Simulation summary

Compound & Space group & Case & Method & E$_f$ [eV atom⁻¹] & lab value \\
\hline
orthorhombic Ir$_2$GaGe & Pmn2$_1$, no. 31 & - & r2SCAN+rVV10 & -0.30 & - \\
tetragonal Hf$_2$Co & I4/mcm, no. 140 & nonmagnetic calculation & r²SCAN & -0.20 & - \\
cubic Ta$_3$AuAl$_2$C & Fd$\bar{3}$m, no. 227 & - & r²SCAN & -0.56 & - \\
B1 YN & - & - & r²SCAN & -1.96 & formation enthalpy = -1.55 eV/atom (fcc, 298 K) \\
monoclinic Ca$_2$CrHf$_4$V$_2$Si$_3$O$_{24}$ & C2, no. 5 & - & r²SCAN & -3.10 & - \\
trigonal Ca$_2$(O$_2$)Cl$_2$ & P$\bar{3}$m1, no. 164 & - & r2SCAN+rVV10 & -2.39 & - \\
monoclinic CaBeSiO$_4$ & Cc, no. 9 & - & r²SCAN & -3.18 & - \\
MgNi & P4/mmm & - & r²SCAN & -0.09 & - \\
rhombohedral Li$_2$Cu$_5$S$_5$ & R$\bar{3}$m, no. 166 & - & r²SCAN & -0.58 & - \\
SnGeTeSe & Pmn21 & - & r2SCAN+rVV10 & -0.24 & - \\
Hf5Se8 & C2/m & - & r2SCAN+rVV10 & -1.48 & - \\
tetragonal Sc$_2$PS & P4/mmm, no. 123 & - & r²SCAN & -1.96 & - \\
orthorhombic U$_8$VMo$_2$Tc & Pmmm, no. 47 & - & r2SCAN+rVV10 & -0.03 & - \\
tetragonal RhIr$_2$In$_4$Ga & P$\bar{4}$n2, no. 118 & - & PBEsol & -0.23 & - \\
Sc2TiN3 & Immm & - & PBEsol & -2.02 & - \\
tetragonal KLaNi$_4$P$_4$ & P4/nmm, no. 129 & - & r²SCAN & -0.80 & - \\